crystal & case & method & remark & result \\
\hline
interstitial O in amorphous In-Ga-Zn oxide (In:Ga:Zn = 1:1:2) & at a site where it rests at charge 0 as a peroxide ion, with O bonded to Ga at 1.90 Å, In at 2.47 Å, and O bonded to Ga at 1.89 Å, Zn at 2.03 Å, Fermi level at the conduction band minimum, against ½O2 & DFT-HSE06 & a learned potential made the glass; not checked against measurements, and a related check on crystals missed; one site in one model; includes a lasting rearrangement of the glass & formation energy of the defect in the -2 charge state -0.60 eV \\
oxygen vacancy in amorphous mixed In–Zn oxide, metal ratio In:Zn = 5:1 & site-averaged, Fermi level at the conduction band minimum (n-type limit), ½O$_2$ reference & HSE06 (relaxed in HSE06) & a learned potential made the glass; not checked against measurements & formation energy of the defect in the +2 charge state 2.08 eV \\
Ir(CH$_2$CHCH$_2$)(CH$_2$CCH$_2$)* on Ir(111) & - & rev-vdW-DF2 & this method missed its lab check & formation energy referenced to solid Ir and gas-phase CH$_4$ and H$_2$ 4.86 eV \\
interstitial N$_2$ in a-InGaZnO with In:Ga:Zn = 1:4:1 & void-adjacent site average, E$_F$ = E$_{CBM}$, vs. N$_2$(g) & HSE06 (relaxed in HSE06) & a learned potential made the glass; not checked against measurements; without dispersion & formation energy of the defect in the 0 charge state 1.45 eV \\
CHCO* on Mo(111) & - & rev-vdW-DF2 & this method missed its lab check & ΔE$_f$ (vs. CH$_4$(g), H$_2$O(g), H$_2$(g)) 1.02 eV \\
one N atom replacing one O atom in amorphous In-Ga-Zn oxide (In:Ga:Zn atomic ratio 3:2:1) & O site with d(O–Ga) = 1.87 Å, d(O–Zn) = 2.04, 2.09 Å and d(O–In) = 2.10 Å in the defect-free cell, ε$_F$ at CBM, μ = ½E(N$_2$) and ½E(O$_2$) & DD-PBE0 & a learned potential made the glass; not checked against measurements, and a related check on crystals missed; one site in one model & formation energy of the defect in the -1 charge state 3.59 eV \\
one N atom replacing one O atom in amorphous In-Ga-Zn oxide (In:Ga:Zn atomic ratio 4:2:3) & for E$_F$ at the conduction band minimum and ½N$_2$ and ½O$_2$ reservoirs, at the oxygen site formerly bound to gallium at 1.89 and 1.92 Å and indium at 2.29 and 2.30 Å & DFT-HSE06 & a learned potential made the glass; not checked against measurements, and a related check on crystals missed; a single hole may be bound too weakly; one site in one model & formation energy of the defect in the 0 charge state 4.47 eV \\
interstitial O in amorphous InGaZnO4 of low density (4.75 g/cm³) & at a site where it rests at charge 0 as a peroxide ion, with O bonded to Zn at 1.95 Å, In at 2.15 Å, and O bonded to Zn at 2.12 Å, In at 2.29 Å, In at 2.31 Å, Fermi level at the conduction band minimum, against ½O2 & HSE06 (relaxed in HSE06) & a learned potential made the glass; not checked against measurements, and a related check on crystals missed; one site in one model & formation energy of the defect in the -1 charge state 0.01 eV; formation energy of the defect in the -2 charge state -1.24 eV \\
interstitial Cl in amorphous In-Ga-Zn oxide (In:Ga:Zn = 1:3:2) & at a site where it rests at charge -1 as a chloride ion, with Cl bonded to Zn at 2.37 Å, Ga at 2.60 Å, In at 2.89 Å, Fermi level at the conduction band minimum, against ½Cl2 & HSE06 (relaxed in HSE06) & a learned potential made the glass; not checked against measurements; one site in one model & formation energy of the defect in the -1 charge state -1.41 eV \\
O interstitial defect in amorphous Ga$_2$O$_3$ & site that forms a peroxide in charge state 0, with O–Ga bond lengths of 1.89 and 2.02 Å for one O and 1.88 and 2.05 Å for the other, E$_F$ at the CBM, referenced to ½O$_2$ & DFT-HSE06 & a learned potential made the glass; not checked against measurements, and a related check on crystals missed; one site in one model & formation energy of the defect in the 0 charge state 1.54 eV; formation energy of the defect in the -2 charge state -1.89 eV \\
hydrogen-occupied oxygen vacancy (one H) in a-In-Sn-Zn-O, metal atomic ratio In:Sn:Zn = 3:1:2 & average over sites, Fermi energy at the conduction band bottom, with respect to ½O$_2$ and ½H$_2$ & HISS & a learned potential made the glass; not checked against measurements & formation energy of the defect in the +1 charge state 3.22 eV \\
N on O's site in amorphous In-Zn oxide (In:Zn = 1:1) & at an O site originally bonded to In at 2.08 Å, In at 2.09 Å, In at 2.26 Å, In at 2.33 Å, Fermi level at the conduction band minimum, against ½N2 and ½O2 & DFT-r2SCAN & a learned potential made the glass; not checked against measurements, and a related check on crystals missed; one site in one model; includes a lasting rearrangement of the glass & formation energy of the defect in the -1 charge state 4.75 eV \\
one F atom replacing one O atom in amorphous In-Ga-Zn oxide (In:Ga:Zn atomic ratio 1:2:1) & at an O site with original bond lengths of 1.84 and 1.87 Å (Ga–O) and 2.33 Å (Zn–O), E$_F$ at the CBM, relative to ½F$_2$ and ½O$_2$ & DFT-r2SCAN & a learned potential made the glass; not checked against measurements; one site in one model & formation energy of the defect in the +1 charge state -1.33 eV \\
interstitial hydrogen near the interface between amorphous HfO$_2$ and the underlying amorphous InGaZnO$_4$ & 1.9 Å into the amorphous InGaZnO4 from interface 1, bonded to 1 O at charge +1, bonded to 1 O at charge -1, Fermi level at the VBM of amorphous InGaZnO4, against H2 molecules & HISS & one site in one model; the H stays a proton, with its electrons on the stack's own atoms; not checked against measurements & formation energy, charge state -1 4.13 eV \\
CH$_3$CH$_2$CH$_2$C on the Si/Ti-terminated C54 TiSi$_2$(131) surface (a < b < c setting) & - & r²SCAN+rVV10//rev-vdW-DF2 & the same calculation in rev-vdW-DF2 missed its lab check & formation energy referenced to gas-phase CH$_4$ and H$_2$ 2.51 eV \\
cyclo[CH(Si)CHCHCHCH]* on Si-terminated TaSi$_2$(10$\bar{1}$2) & - & r²SCAN+rVV10//rev-vdW-DF2 & the same calculation in rev-vdW-DF2 missed its lab check & ΔE$_f$ (vs. SiH$_4$(g), CH$_4$(g), H$_2$(g)) 5.26 eV \\
surface-bound CH$_2$C(CH$_2$)NH$_2$ on silicon-terminated NiSi$_2$(111) & - & r²SCAN+rVV10//rev-vdW-DF2 & the same calculation in rev-vdW-DF2 missed its lab check & ΔE$_f$ (vs. CH$_4$(g), NH$_3$(g), H$_2$(g)) 2.31 eV \\
SiH$_3$SiH$_2$SiH$_2$(ads) on NiSi(111) with Ni/Si termination & - & RPBE//rev-vdW-DF2 & the same calculation in rev-vdW-DF2 missed its lab check & formation energy referenced to gas-phase SiH$_4$ and H$_2$ -0.12 eV \\
Si(CH3)(N(C(CH3)(NCH(CH3)2))(CH(CH3)2)) adsorbed on Cu(111) & - & r²SCAN+rVV10//rev-vdW-DF2 & the same calculation in rev-vdW-DF2 missed its lab check & ΔE$_{form}$ (ref. CH$_4$(g), SiH$_4$(g), NH$_3$(g), H$_2$(g)) 6.39 eV \\
WBr2 adsorbed on W(110) & - & RPBE//rev-vdW-DF2 & the same calculation in rev-vdW-DF2 missed its lab check & formation energy referenced to solid W and gas-phase HBr and H$_2$ -2.18 eV \\
interstitial H near the interface of HfO2 on Si(001) & 6.9 Å into the amorphous HfO2 from interface 2, the lower (001) face of Si against HfO2, bonded to 1 O at charge +1, bonded to 2 Hf at charge -1, Fermi level at the VBM of Si, against H2 molecules & DFT-r2SCAN & one site in one model; not checked against measurements & formation energy, charge state +1 -0.24 eV; formation energy, charge state -1 1.64 eV \\
C$_2$H$_5$ adsorbed on Al-terminated RuAl(100) with 9.3 × 10¹⁴ atoms/cm² of predeposited Al & slab cell with a surface area of 1.07 nm² & rev-vdW-DF2 & this method missed its lab check on clean surfaces & formation energy referenced to gas-phase CH$_4$ and H$_2$ 0.87 eV; weakening of adsorption relative to the clean surface (positive if weaker) 0.12 eV \\
(CH$_3$)$_3$CNH(ads) on Si-terminated WSi$_2$(112), tetragonal phase & - & optB88-vdW//rev-vdW-DF2 & the same calculation in rev-vdW-DF2 missed its lab check & ΔE$_f$ (vs. CH$_4$(g), NH$_3$(g), H$_2$(g)) 1.21 eV \\
surface-bound CH$_3$C(C)CH on aluminum-terminated Al$_3$Ti(110) & - & RPBE//rev-vdW-DF2 & the same calculation in rev-vdW-DF2 missed its lab check & formation energy referenced to gas-phase CH$_4$ and H$_2$ 5.25 eV \\
cyclo[CH(O)CH$_2$CHCHCHCH]* on Ru(10$\bar{1}$5) & - & RPBE//rev-vdW-DF2 & the same calculation in rev-vdW-DF2 missed its lab check & ΔE$_f$ (vs. H$_2$O(g), CH$_4$(g), H$_2$(g)) 6.98 eV \\
surface-bound Si$_2$ on silicon-terminated CoSi$_2$(111) & - & rev-vdW-DF2 & this method missed its lab check & formation energy referenced to gas-phase SiH$_4$ and H$_2$ -0.15 eV \\
near-interface V_O in a HfO$_2$/SiO$_2$/Si(110) heterostructure & 4.8 Å into the amorphous HfO2 from interface 2, the first interface of SiO2 with HfO2, at a site bonded to 3 Hf, Fermi level at the VBM of Si, against O2 molecules & DFT-r2SCAN & one site in one model; not checked against measurements & formation energy, charge state +1 5.75 eV; formation energy, charge state 0 6.81 eV \\
oxygen vacancy (V_O) close to the interface between amorphous HfO$_2$ and amorphous In$_3$GaZn$_2$O$_8$ & 3-coordinated site (all Hf) in a-HfO$_2$, 1.2 Å away from interface 2, E$_F$ at the top of the a-In$_3$GaZn$_2$O$_8$ valence band, μ set by molecular O$_2$ & DFT-r2SCAN & one site in one model; the defect moves or rebonds away from this site; a lower structure may be missing; not checked against measurements & formation energy, charge state +2 -0.60 eV \\
an O vacancy in amorphous In-Ga-Zn oxide (In:Ga:Zn = 5:1:3) & mean over 3 sites with 4 In around the O site, Fermi level at the conduction band minimum, against ½O2 & DFT-HSE06 & a learned potential made the glass; not checked against measurements; some of its traps are shallow in r2SCAN, and may ionise in a larger cell & formation energy of the defect in the 0 charge state 3.37 eV \\
atomic Si adsorbed on Rh(111) precovered with 7.9 CO per nm² & 1.01 nm² cell & r²SCAN+rVV10//rev-vdW-DF2 & the same calculation in rev-vdW-DF2 missed its lab check on clean surfaces; the slab's lower magnetic state isn't used & formation energy referenced to gas-phase SiH$_4$ and H$_2$ -0.95 eV; weakening of adsorption relative to the clean surface (positive if weaker) 0.59 eV \\
SiHF adsorbed on CsCl-type RuSi(110) with Ru/Si termination & - & optB88-vdW//rev-vdW-DF2 & the same calculation in rev-vdW-DF2 missed its lab check & ΔE$_f$ (vs. HF(g), SiH$_4$(g), H$_2$(g)) -2.02 eV \\
oxygen vacancy (V_O) close to the interface between amorphous Al$_2$O$_3$ and amorphous InGa$_3$Zn$_2$O$_8$ & at a depth of 1.2 Å in amorphous Al$_2$O$_3$ from interface 1, with 2 Al and 1 Ga nearest neighbors, E$_F$ = E$_{VBM}$ of a-InGa$_3$Zn$_2$O$_8$, relative to molecular O$_2$ & DFT-r2SCAN & one site in one model; includes a wider rearrangement of the stack; not converged with the cell's size; not checked against measurements & formation energy, charge state +1 3.60 eV \\